Calculated properties

Formula	Case	Method	Remark	Lower principal in-plane strain from the bulk's lattice (positive if tensile) [%]	Higher principal in-plane strain from the bulk's lattice (positive if tensile) [%]	Energy gained by relaxing the in-plane lattice [meV per cation]
m-HfO2 (-111) slab in vacuum (P21/c, 2 cation layers)	relaxed in-plane lattice parameters, as-cut surface areas, clean surfaces	r2SCAN+rVV10	not checked against measurements	-3.26	-2.32	57.0
free-standing (101) slab of tetragonal (P42/nmc) Hf0.5Zr0.5O2 with 5 cation layers	indexed on a 3.6 × 3.6 × 5.2 Å cell, Hf and Zr in alternate planes, in-plane lattice relaxed, with areas as cut, bare	r2SCAN+rVV10	not checked against measurements	-3.83	-2.55	45.6